Formula & Method & Remark & Result \\
\hline
MoO(OH)Cl2 adsorbed on Si-terminated Mo3Si(110) & rev-vdW-DF2 & - & shortest Mo–Si bond length between adsorbate and surface 2.41 angstrom; shortest bond between an Mo atom of the adsorbate and an Mo atom of the surface 2.84 angstrom; shortest Cl–Mo bond length between adsorbate and surface 2.63 angstrom; shortest O–Si bond length between adsorbate and surface 1.74 angstrom; shortest O–Mo bond length between adsorbate and surface 2.15 angstrom; longest Mo–Cl bond in the adsorbed species 2.66 angstrom \\
Mo(cyclo[CCHCHCHCHCH]) adsorbed on Si-terminated tetragonal MoSi2(112) & rev-vdW-DF2 & - & shortest Mo–Si bond length between adsorbate and surface 2.55 angstrom; shortest bond between an Mo atom of the adsorbate and an Mo atom of the surface 3.23 angstrom; shortest C–Si bond length between adsorbate and surface 1.91 angstrom; longest Mo–C bond in the adsorbed species 2.37 angstrom; r$_{max}$(C–C), adsorbate-internal bonds 1.45 angstrom \\
MoOCl$_{3}$ on Si-terminated Mo$_{5}$Si$_{3}$(110) & rev-vdW-DF2 & a bond is so stretched that an adsorbate may be little more than its pieces & shortest Mo–Si bond length between adsorbate and surface 2.44 angstrom; shortest bond between an Mo atom of the adsorbate and an Mo atom of the surface 2.99 angstrom; shortest Cl–Mo bond length between adsorbate and surface 2.46 angstrom; shortest O–Si bond length between adsorbate and surface 1.65 angstrom; longest Mo–Cl bond in the adsorbed species 2.64 angstrom; internal Mo-O bond length of the adsorbate 2.00 angstrom \\